| crystal | symmetry | case | theory | remark | result |
|---|---|---|---|---|---|
| ring-opening step cyclo[CCCHCHCH]* → CCHCHCHC* on the Al-terminated Al3Ta(110) surface | - | - | optB88-vdW//rev-vdW-DF2 | not checked against measurements | reaction energy (each species adsorbed separately) 0.20 eV |
| reaction Ni(CH2CHCH2)(Cp)* → Ni(Cp)* + CH2CHCH2* on Ni/Si-terminated NiSi(111) precovered with 2.6 Si per nm² | - | simulation cell of 1.16 nm² in the surface plane | harmonic transition-state theory on RPBE//rev-vdW-DF2 | may be too fast, as any rise to the separated fragments isn't counted | log10 of the forward rate constant in s⁻¹ (200 °C) 9.2; log10 of the forward rate constant in s⁻¹ (300 °C) 9.9; log10 of the forward rate constant in s⁻¹ (400 °C) 10.5; log10 of the reaction probability per collision from the gas (300 °C) -5.1 |
| gas-phase ion-pair formation e⁻ + Si(NMe2)2(OEt) → Si(NMe2)2⁺ + OEt⁻ + e⁻ | - | - | PBE0-D3(BJ)//ωB97X-D3(BJ) | not checked against measurements | thermochemical threshold energy at 0 K 8.72 eV |
| amorphous indium gallium zinc oxide with an atomic ratio of In:Ga:Zn = 1:2:1 | - | O atom (bonded to 1 In and 2 Ga; 3.25 Å from the defect) at interstitial H (charge +1; as a hydroxyl; nearest metals Ga at 2.4 Å, In at 2.6 Å, In at 2.7 Å, In at 2.9 Å and In at 3.0 Å) | HSE06 on r²SCAN geometries | such values missed their lab check; a learned potential made the glass | quadrupole coupling C_Q of ¹⁷O 4.79 MHz |
| the reaction HCO* → CO* + H* on N-terminated ε-TaN(10-11) | - | - | optB88-vdW//rev-vdW-DF2 | the same calculation in rev-vdW-DF2 missed its lab check; the saddle has no imaginary mode on a rigid slab; the barrier may be too low, as DFT didn't follow the whole path | activation barrier from the adsorbed reactant 1.43 eV |
| gaseous OAc | - | name: the neutral radical of the acetato ligand | PBE0-D3(BJ)//ωB97X-D3(BJ) | not checked against measurements | vertical ionization energy 11.11 eV; adiabatic ionization energy (the cation is rearranged) 7.88 eV; vertical electron affinity 2.36 eV; anion vertical detachment energy 3.49 eV |
| H-saturated 4H-SiC(0001) with single-bilayer steps | - | reaction H* + H* → H2(g) (recombinative desorption) at two neighbouring atoms of a step's edge (C-H and C-H), 2.62 nm² slab cell | rev-vdW-DF2//r²SCAN+rVV10 | r2SCAN+rVV10 missed its lab check on barriers; a higher saddle may lie on the way; a spin crossing wasn't calculated; the saddle covers only part of the step | activation barrier 4.55 eV |
| T-phase (P42/nmc) Hf0.5Zr0.5O2 (001) film with 6 layers of metal ions and vacuum on both sides | - | indexed on a 3.6 × 3.6 × 5.2 Å cell, Hf and Zr in alternate planes, with 1 × (3 O replaced by 2 N) on each face per 26 Å² cell | r²SCAN+rVV10 | not checked against measurements; the film left that phase as it relaxed, and what it became depends on the search | mean bond length of N bound to 4 cations (at the surface) 2.18 Å; mean Bader charge of N bound to 4 cations (at the surface) -1.72 e; mean bond length of O bound to 2 cations (at the surface) 2.02 Å; mean Bader charge of O bound to 2 cations (at the surface) -1.29 e |
| Co(0001) with 1.2 I/nm² on the terrace | - | etch step *Co + *I → CoI(g) (the Co is an adatom, and takes I from the terrace), lateral cell area of 0.84 nm² | rev-vdW-DF2//r²SCAN+rVV10 | not checked against measurements; a higher saddle may lie on the way | activation barrier 0.18 eV; reverse barrier (from the adsorbed products) 0.02 eV |
| Mg in place of one Al atom 4.7 Å below the Al-terminated θ-CuAl2(001) surface | - | - | rev-vdW-DF2 | - | height of Mg above the clean surface's top atoms -4.68 Å; displacement of Mg from the lattice site 0.08 Å; distance from Mg to the nearest Cu 2.63 Å; distance from Mg to the nearest Al 2.86 Å; Bader charge of Mg 1.47 e; largest displacement of a host atom 0.23 Å |
| a-In-Zn-O (cation ratio In:Zn = 2:1) | - | O atom (bonded to 1 In and 2 Zn; to 1 In and 3 Zn without the defect; 2.89 Å from the defect) at interstitial H (charge +1; as a hydroxyl; nearest metals In at 2.6 Å, In at 2.6 Å, Zn at 2.7 Å, Zn at 2.8 Å and Zn at 3.0 Å) | r2SCAN | such values missed their lab check; a learned potential made the glass; includes a lasting rearrangement of the glass | quadrupole coupling C_Q of ¹⁷O 4.02 MHz; field-gradient asymmetry η 0.54 |
| the gas-phase dissociative electron attachment e⁻ + Ge(dmamp) → Ge⁻ + dmamp | - | dmamp: 1-dimethylamino-2-methyl-2-propoxo | B2GP-PLYP-D3(BJ)//ωB97X-D3(BJ) | not checked against measurements | thermochemical threshold energy at 0 K 3.33 eV |
| amorphous HfO2 with 6.7 OH per 100 Å² of surface | - | MoCl5 adsorbed on a full inhibitor layer of butylphosphonic acid (bound by BuPO3H2 + OH* → PC4H10O3* + H2O; 3.3 per nm²), lateral cell area: 1.19 nm² | transition-state theory on optB88-vdW//r²SCAN+rVV10 | not checked against measurements; one patch of a glass that a learned potential made; the adsorbed precursor has a lower state, perhaps behind a barrier; with estimated vibrations | log10 of the rate constant of molecular desorption in s⁻¹ (250 °C) 10.6; log10 of the rate constant of molecular desorption in s⁻¹ (400 °C) 11.9; log10 of the rate constant of molecular desorption in s⁻¹ (550 °C) 12.8 |
| adsorbate-free (111) surface of CoSi2 with Si/Co/Si as its top three atomic layers | - | Si atom (bonded to O and 3 C) of intact adsorbed SiMe3(OH), adsorption density 0.91 nm⁻² | r²SCAN ΔSCF on r²SCAN+rVV10 geometries | not checked against measurements | initial-state part of the Si 2p3/2 shift (relative to Si bonded to O and 3 C in gaseous SiMe3(OH), after adding the adsorbate-free surface's work function) 2.23 eV |
| Ge | Fd-3m | ordered alloy with Sn substituting for 1 of 2 Ge atoms, neutral GeSn supercell, space group F-43m | RPBE | - | mean lattice constant a (of the host's cell) 6.282 Å |
| interstitial H in a non-crystalline In-Ga-Zn mixed oxide (In:Ga:Zn = 1:4:1 by moles of metal) | - | independent structural model 5 with 174 atoms | HSE06 | a learned potential made the glass; not checked against measurements; the RPA puts such levels lower in energy | transition level below conduction band (+1/-1, between each charge's most stable site, counting only the hydride at -1) -0.65 eV; transition level below conduction band (+1/-1, between each charge's most stable site) -0.52 eV |
| isolated system of one neutral lithium atom and one neutral yttrium atom | - | CM-frame energies, classical scattering off the repulsive wall of the lowest electronic state found | scalar-relativistic CCSD(T) | not checked against measurements; less sure, as one determinant describes the pair poorly | momentum-transfer cross section (at 100 eV) 2.10 Å²; momentum-transfer cross section (at 300 eV) 1.04 Å²; momentum-transfer cross section (at 1000 eV) 0.429 Å²; momentum-transfer cross section (at 3000 eV) 0.156 Å² |
| zinc-blende SiGe | F-43m | interstitial O atom paired with an interstitial H atom (O_i–H_i), an ordered alloy, charge 0, spin 1/2, about Cs symmetry, nucleus: Ge with 3 Si at 2.38 to 2.39 Å and 1 O at 2.60 Å, with the most spin | PBEsol on HSE06 geometries | this charge is never the stable one | net spin on the atom (in its Voronoi cell) 0.308 electrons |
| 2H-WS2 | - | Bi-on-W substitution (Bi_W), using elemental reference phases for the atomic chemical potentials | HSE06 | a hybrid suits this metal reservoir poorly; not checked against measurements | formation energy with Fermi level at valence band top (charge -2) 8.35 eV |
| GaLi | Fd-3m | - | PBEsol + Boltzmann transport with electron-phonon scattering | the same calculation in r2SCAN missed its lab check on Hall coefficients for a constant mean free path | ordinary weak-field Hall coefficient at 295 K (negative if electron-like) 58.8 ×10⁻¹⁰ m³/C; phonon-limited Hall mobility at 295 K 160 cm²/(V s) |
| decomposition of chemisorbed or physisorbed AlFI2 to surface-bound AlFI and I on Al/Co-terminated CoAl(110) | - | - | harmonic transition-state theory on RPBE//rev-vdW-DF2 | an adsorbate has partly split | log10 of the forward rate constant in s⁻¹ (200 °C) 11.0; log10 of the forward rate constant in s⁻¹ (300 °C) 11.2; log10 of the forward rate constant in s⁻¹ (400 °C) 11.4 |
| low-density a-InGaZnO4 model with ρ = 5.24 g·cm⁻³ | - | Zn atom (neighbours O at 1.90, 1.92 and 1.93 Å; H at 1.79 Å; nearest metal In at 2.94 Å; 1.79 Å from the defect) at interstitial H (charge -1; as H on metal; nearest metals Zn at 1.8 Å, In at 1.9 Å, In at 2.8 Å, Ga at 2.8 Å and In at 3.1 Å) | LAK on r²SCAN geometries | such values missed their lab check; a learned potential made the glass; usually not the lowest form at this charge | quadrupole coupling C_Q of ⁶⁷Zn 29.4 MHz; field-gradient asymmetry η 0.42 |
| gas-phase reaction SiF3CH3 → CH3F + SiF2 | - | - | transition-state theory on r²SCAN-D4//PBE0-D3(BJ) with Lindemann falloff | the same calculation in ωB97M-V missed its lab check on main-group rates | log10 of the rate constant in s⁻¹ (300 °C, in 100 Pa of N2) -31.3 |
| isolated Rb⁰–Rb⁰ atom pair | - | minimum-energy electronic state among those found | scalar-relativistic r²SCAN | - | highest occupied orbital energy (3.5 Å apart) -2.57 eV |
| InP | - | interstitial Ni atom (Ni_i), under the most favourable growth conditions for the dopant, Δμ_Ni = -0.51 eV relative to the elemental phase | r²SCAN+rVV10 with HSE06 band edges | a lower state may be missing; not checked against measurements | formation energy with Fermi level at valence band top (charge +2) 1.30 eV; formation energy with Fermi level at valence band top (charge +1) 1.23 eV; formation energy with Fermi level at valence band top (charge 0) 1.89 eV; formation energy with Fermi level in mid gap 1.89 eV |
| Mg at the Σ5 (210)[001] symmetric tilt grain boundary in fcc Ir | - | one solute atom per 0.83 nm² | r2SCAN | not checked against measurements; the fracture surfaces are metastable | free-surface segregation energy from a substitutional site in bulk Ir (negative if bound) (solute at its most stable site on either fracture surface) -1.71 eV |
| gaseous Ni(dmamp) | - | name: (1-dimethylamino-2-methyl-2-propoxo)nickel | ωB97M-V//ωB97X-D3(BJ) | a ground state's spin is unsure | change in the anion's energy on relaxing from the neutral's geometry -0.15 eV |
| a-In-Ga-O (cation ratio In:Ga = 1:5) | - | In atom (bonded to 5 O; 2.75 Å from the defect) at interstitial H (charge +1; as a hydroxyl; nearest metals Ga at 2.4 Å, Ga at 2.5 Å, In at 2.7 Å, Ga at 2.8 Å and Ga at 3.0 Å) | r2SCAN | not checked against measurements; a learned potential made the glass; without the cell's charged background, about 0.2 eV higher per unit of positive charge; with the core hole its sign may differ | initial-state In 1s binding-energy shift (relative to its element's mean in the defect-free film) 0.07 eV; initial-state In 1s binding-energy shift (relative to the same atom without the defect) 0.34 eV |
| gaseous [Ag(NMe2)]2 | - | - | ωB97M-V//PBE0-D3(BJ) | - | ground-state spin multiplicity 1 |
| clean TiN(100) | - | adsorbed atomic F, adsorption density 0.86 nm⁻² | r²SCAN on r²SCAN+rVV10 geometries | - | work function with the adsorbate 3.25 eV |
| c-In2O3 | - | interstitial F atom paired with a Ge-on-In substitution (F_i–Ge_In), charge +1, spin 1/2, on the In site with 6 O at a mean 2.18 Å, about C1 symmetry, nucleus: O with 1 Ge at 1.89 Å and 2 In at 2.29 to 2.37 Å, with the most spin | PBEsol on HSE06 geometries | a lower, rearranged state exists | isotropic ¹⁷O hyperfine coupling a -28.0 MHz; axial ¹⁷O hyperfine coupling b (A∥ = a + 2b) -95.3 MHz; quadrupole coupling eQVzz/h of ¹⁷O -7.58 MHz; net spin on the atom (in its Voronoi cell) 0.626 electrons |
| r-TiO2 (rutile phase) | - | (110) film at +0.5% biaxial strain, space group Imma, the ideal rutile cell's axes a ≤ b, single domain at 0 K and fixed strain | LDA | the same calculation in r2SCAN+rVV10 missed its lab check; its symmetry isn't settled; undoped rutile TiO2 comes out much too soft | permittivity between fields of ±1 MV/cm (normal to the film) 149; polarization induced by 1 MV/cm (normal to the film) 13.13 μC/cm²; energy density stored at 1 MV/cm (normal to the film) 6.13 J/cm³ |